Calculated properties

At the DFT-r2SCAN level, TcNiF6 [P42nm, No. 102] shows a volume of 12.6 Å³/atom.